First-principles data

At the r²SCAN level, In4Al2NAs5 (#156) shows a cell length a of 4.087 Å, a c-axis lattice parameter of 20.09 Å, a D_calc of 5.154 g cm⁻³, an average nearest-neighbour interatomic distance of 2.409 Å, a shortest Al–neighbor distance in the first coordination shell of 1.859 Å and a longest Al–neighbour distance in the first coordination sphere of 2.483 Å. At the GGA-PBEsol level, neptunium(IV) chloride (#141) shows a cell length a of 8.187 Å, a c-axis lattice parameter of 7.504 Å, a D_calc of 5.003 g cm⁻³ and an average nearest-neighbour interatomic distance of 2.613 Å. When NpCl4 (I41/amd) is measured, a = 8.27, c = 7.47 Å (tetragonal) and the density is 4.92 g/cm³.